DFT results

Formula	Space group	Case	Theory	Remark	Result
SrIn$_{2}$Bi	-	(100)-oriented slab, around 10 Å in thickness, indices relative to the ordered structure's axes, outermost In exchanged for Al	TM	-	near-Fermi-level density of states (DOS, window half-width ≈ 0.2 eV) 0.495 states/eV per atom
monoclinic Mg$_{2}$Sn$_{2}$GeO$_{8}$	C2/m, No. 12	v$_{\mathrm{O}}^{0}$ defect (next to 3 Mg and 1 Sn), 26-atom supercell	LC-ωPBE	-	calculated widest band gap in the vicinity of the Fermi level 7.971 eV; calculated energy gap between occupied and unoccupied states 7.971 eV
orthorhombic Mg$_{5}$YPt	Cmcm, No. 63	Cu$_{\mathrm{Mg}}$ defect (10-fold site), 1 of 30 replaced	LDA	-	near-Fermi-level density of states (DOS, window half-width ≈ 0.4 eV) 0.481 states/eV per atom
FePt12In3	P4/mmm	neutral Pt vacancy (site 3 of 5), 32-atom cell	r2SCAN	-	mean outward displacement of first-shell atoms from the defect site -0.018 Å; largest displacement of a host atom 0.034 Å
Ag3Cu2Al3	P3m1	neutral Al vacancy (next to 6 Ag and 6 Al), 32-atom cell	HSE06	-	near-Fermi-level density of states (DOS, window half-width ≈ 0.4 eV) 0.247 states/eV per atom
rhombohedral neptunyl fluoride (NpO$_{2}$F$_{2}$)	R-3m, No. 166	ultrathin sheet, 1-layer	rVV10+SOC	doubtful: the gap is so narrow that the bands may be crossed or inverted	calculated bandgap energy 0.1 eV
rhombohedral LaYPS(11-20) surface	R3m, No. 160	4.0 Å slab	r2SCAN+D3(BJ)+SOC	doubtful: it includes the strain energy of another functional's geometry	surface energy 1.3 J/m^2
ThN	-	(001) film, about 13 Å thick, with Ti for the outermost Th	HSE06	-	electron work function 3.4 eV
hexagonal SnSSe	P6$_{3}$mc, No. 186	Sb$_{\mathrm{S}}$ defect, 1 of 8 replaced	r2SCAN	doubtful: it includes the strain energy of another functional's geometry	ΔE$_{sub}$ 2.0 eV
tetragonal La$_{3}$Si$_{2}$N$_{3}$O$_{4}$	I-4m2, No. 119	v$_{\mathrm{La}}^{0}$ defect (12-fold site), 60-atom supercell	PBEsol	-	calculated widest band gap in the vicinity of the Fermi level 1.352 eV; calculated energy gap between occupied and unoccupied states 0.000 eV
PtPdIn	C2/m	neutral Pt vacancy (next to 6 In, 4 Pd and 2 Pt), 36-atom cell	r2SCAN+SOC	-	near-Fermi-level density of states (DOS, window half-width ≈ 0.4 eV) 0.371 states/eV per atom
trigonal MgCdZn$_{2}$Te$_{4}$(11-20) surface	P3m1, No. 156	11.0 Å slab	r2SCAN	-	surface energy 0.3 J/m^2
hexagonal BaCrS$_{3}$	P6$_{3}$/mmc, No. 194	Al$_{\mathrm{Cr}}$ defect, 1 of 6 replaced	LDA	-	near-Fermi-level density of states (DOS, window half-width ≈ 0.4 eV) 0.517 states/eV per atom; spin polarization P close to the Fermi level 57.06 %; total spin magnetic moment of the cell 7.271 μB; maximum local spin moment 1.782 μB
trigonal SrMn$_{2}$F$_{6}$	P-31m, No. 162	F$_{\mathrm{i}}^{0}$ defect, 27-atom supercell	r2SCAN	-	calculated widest band gap in the vicinity of the Fermi level 3.092 eV; calculated energy gap between occupied and unoccupied states 0.000 eV
monoclinic KGeF$_{2}$Cl	P2$_{1}$/m, No. 11	-	SevenNet-l3i5 (machine-learned potential)	-	volume 23 Å³/atom
monoclinic CdSnAsSb	Cm, No. 8	-	PET-OMat-S (machine-learned potential)	-	Hill-averaged shear modulus G$_{H}$ 14.69 GPa; Young's modulus E in the Hill approximation 38.91 GPa; ν (Hill average) 0.324; polycrystalline longitudinal elastic wave velocity v$_{l}$ 3.239 km s⁻¹; polycrystalline transverse sound velocity 1.651 km s⁻¹; θ$_{D}$ from elastic constants 171.8 K